First-principles data

| Compound | Symmetry | Method | Maximum thickness-shear-mode (TSM) coupling coefficient k² [%] | Maximum e_31,f [C/m2] | Highest piezoelectric harvester figure of merit [GPa] |
|---|---|---|---|---|---|
| wurtzite-stannite Li2CdGeS4 | - | r2SCAN meta-GGA | 3.7 | 0.32 | 1.4 |
| SnO | Pmn21 | r2SCAN+rVV10 and r2SCAN | 26.1 | 0.68 | 4.0 |
| MgSnAsP | I212121 | r2SCAN+rVV10 and r2SCAN | 0.3 | 0.11 | 0.1 |
| gamma-Sr2GeSe4 | - | r2SCAN+rVV10 and r2SCAN | 18.9 | 0.86 | 7.0 |
| NaSm3SiS7 | P63 | r2SCAN meta-GGA | 8.8 | 0.96 | 5.4 |
| Fe2OF3 | Amm2 | r2SCAN+U and HSE06 | 10.8 | 1.17 | 10.2 |
| TiIrZnAl | F-43m | r2SCAN meta-GGA | 0.6 | 0.57 | 0.7 |
| Ba5OS4 | I4 | r2SCAN+rVV10 and r2SCAN | 0.7 | 0.15 | 0.2 |
| AuPS2 | Pm | r2SCAN+rVV10 and r2SCAN | 17.9 | 0.89 | 7.2 |
| Cu2ZnSiTe2S2 | C2 | r2SCAN meta-GGA | 0.1 | 0.07 | 0.1 |
| BaCaMgSbAs | Cmc21 | r2SCAN+rVV10 and r2SCAN | 1.5 | 0.24 | 0.39 |
| NaGaSiO4 | P63 | r2SCAN meta-GGA | 2.1 | 0.19 | 0.64 |
| monoclinic Ga2S3 | Cc | r2SCAN meta-GGA | 1.5 | 0.24 | 0.6 |
| BiSbTe3 | R3m | r2SCAN+rVV10 and r2SCAN | 0.5 | 0.36 | 0.1 |
| InSnO2F | P4mm | r2SCAN+rVV10 and r2SCAN | 14.2 | 1.15 | 16.6 |
| Li3VO4·6H2O | R3 | r2SCAN meta-GGA | 0.4 | 0.10 | 0.21 |
| cubic GeV4S8 | - | r2SCAN+U and PBEsol+U | 0.5 | 0.22 | 0.4 |
| Au3NbTe2Se2 | Cmm2 | r2SCAN+rVV10 and r2SCAN | 2.4 | 0.21 | 0.5 |
| Zn4Se3S | R3m | r2SCAN meta-GGA | 0.0 | 0.03 | 0 |
| Be2GeSiAs4 | I-4 | r2SCAN meta-GGA | 0.3 | 0.16 | 0.3 |
| CaMn2SnO6 | R3 | r2SCAN+U and HSE06 | 2.8 | 0.37 | 1.1 |
| ordered HgGe0.5Si0.5P2 | I-4 | r2SCAN meta-GGA | 0.7 | 0.31 | 0.6 |
| Ge2SeS | Pmc21 | r2SCAN+rVV10 and r2SCAN | 1.8 | 0.20 | 0.2 |
| Pb3ZrTi2O9 | Pmm2 | r2SCAN meta-GGA | 53.9 | 5.31 | 38.5 |
| MgZrIrAl | F-43m | r2SCAN meta-GGA | 4.8 | 1.28 | 5.2 |
| FeV3(PO4)6 | R3 | r2SCAN+U and HSE06 | 1.0 | 0.48 | 1.2 |
| Sr2YCu2FeO7 | Ima2 | r2SCAN+U and HSE06 | 1.0 | 0.39 | 1.0 |
| AgMgVO4 | I-4 | r2SCAN meta-GGA | 5.0 | 0.33 | 1.7 |
| Ti2Pd2GaSb | I-42d | r2SCAN meta-GGA | 0.0 | 0.11 | 0.05 |
| BaAg2GeSe2S2 | C2 | r2SCAN+rVV10 and r2SCAN | 2.6 | 0.27 | 0.58 |
| Zn2SnO4 | P4122 | r2SCAN meta-GGA | 0.0 | 0.06 | 0 |
| LaAlTe2 | Pm | r2SCAN+rVV10 and r2SCAN | 3.7 | 0.64 | 1.9 |